{"compound": "O-O dimer formed by self-trapped holes (peroxide, defect charge +2) in a-InGaZnO4", "system": "within a few Å of a VBM O site (initial bond lengths: O–Zn 1.91 Å, O–In 2.04 and 2.10 Å), EF = E_CBM, vs. defect-free film", "method": "r²SCAN", "remark": "a learned potential made the glass; not checked against measurements, and a related check on crystals missed; one site in one model", "defect formation energy, q = +2 [eV]": 2.73}
{"compound": "CH3O on Si-terminated CoSi2(111)", "method": "rev-vdW-DF2", "net Bader charge of the adsorbate [e]": -0.80, "ΔWF on adsorption, 1.12 nm² per adsorbate [eV]": -0.21, "highest adsorbate normal-mode frequency (harmonic approximation) [cm-1]": 3020}
{"compound": "amorphous In-Ga-Zn oxide (In:Ga:Zn = 4:2:3)", "system": "H atom (neighbours Zn at 1.80 Å (which has 4 O), In at 2.04 Å (5 O); nearest O at 2.31 and 2.46 Å) at interstitial H (charge 0; as H on metal; nearest metals Zn at 1.8 Å, In at 2.0 Å, Zn at 3.1 Å, In at 3.1 Å and Zn at 3.1 Å)", "method": "LAK on r2SCAN geometries", "remark": "a learned potential made the glass; the structure isn't a minimum in HSE06; this form is never the stable one in HSE06", "local s spin magnetization inside the PAW sphere [electrons]": 0.149}
{"compound": "amorphous In-Ga oxide (In:Ga = 3:1)", "system": "O atom (neighbours Ga at 1.82 Å (which has 4 O), In at 2.10 Å (6 O), In at 2.21 Å (6 O); 2.4 Å from the defect) at interstitial H (charge -1; as H on metal; nearest metals In at 1.8 Å, In at 2.0 Å, Ga at 2.4 Å, In at 2.9 Å and In at 3.5 Å)", "method": "HSE06 ΔSCF on r2SCAN geometries", "remark": "not checked against measurements; a learned potential made the glass; usually not the lowest form at this charge; includes a lasting rearrangement of the glass; without the cell's charged background, about 0.2 eV higher per unit of positive charge", "XPS chemical shift ΔEb of the O 1s level relative to its mean in the defect-free film [eV]": -0.02}